DFT results

formula, space group, method, remark, result
Rh2Ca2O7, No. 227, HSE06, -, calculated energy gap for one spin direction 2.99 eV
Sr4AgZn, P4/mmm, r2SCAN, -, plasma frequency 3.62 eV; root mean square (RMS) electron velocity on the Fermi surface 4.53 ×10⁵ m/s; ρ_0 × λ 18.9 ×10⁻¹⁶ Ω m²; minimum plasma frequency 3.43 eV; plasma frequency along the direction where it is highest 3.98 eV; resistivity scaling figure of merit ρλ for the best axis 18.9 ×10⁻¹⁶ Ω m²
AlGaAg, No. 107, r2SCAN, -, interband imaginary permittivity ε″ at 0.5 eV 39; interband imaginary permittivity ε″ at 0.75 eV 62; interband imaginary permittivity ε″ at 1 eV 54; interband imaginary permittivity ε″ at 1.25 eV 40; interband imaginary permittivity ε″ at 1.5 eV 36; interband imaginary permittivity ε″ at 2 eV 21
Al3Zn4AgSr2, No. 115, r2SCAN, -, volume-normalised absorption cross-section of a small spherical particle in water over 400–700 nm 21 μm²/μm³; volume-normalised absorption cross-section of a small spherical particle in water over 700–1350 nm 5.0 μm²/μm³
Fe4BaSb2O12, No. 87, r²SCAN+U, -, bandgap pressure coefficient α_P -5.6 meV/GPa; calculated ∂E_g/∂(ln V) 0.77 eV; calculated a_V (lowest direct gap) 0.77 eV; slope of ln(magnetic moment) vs. ln(volume) 0.08; bulk modulus 136 GPa
Al2Au2Sm, No. 129, r2SCAN, -, interband imaginary permittivity ε″ at 3 eV 9.7; interband imaginary permittivity ε″ at 5 eV 8.0
AuCuK4Sb2, No. 12, r²SCAN+rVV10 shifted to the HSE06 gap, -, static refractive index n(0) 2.66; high-frequency relative permittivity 7.06; optical constant n at 589 nm 3.39; long-wavelength refractive-index anisotropy 0.636; birefringence Δn at 589 nm 1.180; direct absorption onset at α = 1 μm⁻¹ 2.06 eV
Ta2AgO6, No. 123, r2SCAN, -, CIELAB lightness L* 39; color coordinate a* 5; b* coordinate in CIELAB colour space -7; CIELAB chroma 9
TaSnCrO6, No. 163, r²SCAN+U shifted to the HSE06 gap, -, real part of the refractive index at 589 nm with the electric field perpendicular to c 2.24; n_c(589 nm) 2.14
NdTeF, P4/nmm, HSE06, 4f levels left out, calculated VBM–CBM gap 1.13 eV
Zr3CrTe8, No. 166, r²SCAN+rVV10, -, V/N 30.8 Å^3/atom
Zn7CuBa2, No. 115, r2SCAN, -, ρλ product along the least favorable axis 21.2 ×10⁻¹⁶ Ω m²
OsCoCaO6, No. 149, r²SCAN+U, -, mean Bader basin volume V_Bader of Ca 12.4 Å3; mean Bader basin volume V_Bader of Co 7.0 Å3; mean Bader basin volume V_Bader of Os 9.6 Å3; mean Bader basin volume V_Bader of O 13.2 Å3
C22H32Na2O16, No. 2, r²SCAN+rVV10, -, distance to the convex hull 117 meV atom⁻¹; atomization energy per atom 4.71 eV/atom; theoretical density 1.52 g cm⁻³
CrSrF6, No. 12, r²SCAN+U, -, Curie temperature (Tc) 5.6 K; T_MFA 7.6 K; Θ_CW 7.6 K; width of the magnon spectrum 3.6 meV; magnon stiffness constant D 7.5 meV Å²; exchange stiffness coefficient 0.06 pJ/m
NpBiRb2Se4, No. 10, r²SCAN+rVV10, -, energy separation to the next valence band of the same spin 0.00 eV